DFT results

* tetragonal Hg2TlBi2 [I4/mmm, tetragonal]: r2SCAN+rVV10 magnetic moment 0.00 μB/atom
* trigonal La7Mg2N8 [P-3m1, trigonal]: DFT-r2SCAN magnetic moment 0.00 μB/atom
* (110) orthorhombic CdAsP surface [I2_12_12_1, orthorhombic]: DFT-r2SCAN surface energy 0.70 J/m2
* orthorhombic KBaBiUO7 [Ama2, orthorhombic]: phonons at Γ and the response to a field (r2SCAN) static permittivity, as AMSET was given it 16.2, polar phonon's effective energy 52 meV
* trigonal Pb2Te7O16 [P3, trigonal]: DFT-HSE06 formation energy -0.91 eV/atom
* tetragonal Fe3Rh2 [I4/mmm, tetragonal]: DFT-r2SCAN density 9.48 g/cm³, energy above competing phases 12 meV/atom, cohesive energy 5.18 eV/atom, states at Fermi level 0.71 per eV per atom
* (11-24) hexagonal ordered Hf0.5Zr0.5B2 surface [P6/mmm, hexagonal]: DFT-r2SCAN surface energy 3.14 J/m2
* tetragonal CuBe4O5 [P-4m2, tetragonal]: r2SCAN+U computed least direct gap 1.89 eV
* cubic PtTe3 [Ia-3d, cubic]: r2SCAN+rVV10, for the best-conducting or the mean polarisation (remark: above a zero of ε1 at 6.91 eV that is too damped to count) energy of the lowest plasmon for the best-conducting or the mean polarisation 18.51 eV
* triclinic Ba4LaLuGa2O10 [P-1, triclinic], temperature: 300: Boltzmann equation in PET-MAD, on a structure that the potential relaxed and DFT didn't mean lattice thermal conductivity at 300 K by the Boltzmann equation in a learned potential 1.25 W/(m K), lattice thermal conductivity in its best direction at 300 K by the Boltzmann equation in a learned potential 1.29 W/(m K), lattice thermal conductivity in its worst direction at 300 K by the Boltzmann equation in a learned potential 1.19 W/(m K), ratio of the best direction's lattice thermal conductivity to the worst's at 300 K by the Boltzmann equation in a learned potential 1.08, mean lattice thermal conductivity with one isotope of each element at 300 K by the Boltzmann equation in a learned potential 1.25 W/(m K), mean width of the phonons, as a share of their frequency, at 300 K by the Boltzmann equation in a learned potential 4.30 %
* orthorhombic LaPtIr2O6 [Cmmm, orthorhombic]: DFT-r2SCAN formation energy -1.46 eV/atom
* monoclinic Bi3SbAs2 [Cm, monoclinic]: r2SCAN, intrinsic part, bands filled at 300 K spin Hall conductivity in r2SCAN 458 ħ/e S/cm, spin Hall conductivity in r2SCAN with the spin along its own flow 338 ħ/e S/cm
* triclinic Po3Se4 [P-1, triclinic]: r2SCAN+rVV10 bulk modulus 38 GPa
* trigonal Sc2Cd2O [P-3m1, trigonal]: r2SCAN+rVV10 frequency of ⁴⁵Sc's highest NQR line 1.88 MHz
* monoclinic TiRu3O8 [P2_1/c, monoclinic]: DFT-r2SCAN shear modulus 104 GPa, Young's modulus 276 GPa
* orthorhombic MgAl3NOF12 [Pmm2, orthorhombic]: r2SCAN+rVV10 density 2.94 g/cm³, energy above competing phases 72 meV/atom, cohesive energy 5.02 eV/atom